magnesium oxide (MgO), N_O–Na_Mg complex, charge +1, spin 1/2, about Cs symmetry, nucleus: Mg with 6 O at 2.04 to 2.26 Å, 3.01 Å from the atom with the most spin, mean of 2 alike / PBEsol on HSE06 geometries (remark: this charge is never the stable one; the isotropic part lacks core polarization) / A_iso(²⁵Mg) -2.23 MHz / b(²⁵Mg) = (A∥ − a)/2 -0.35 MHz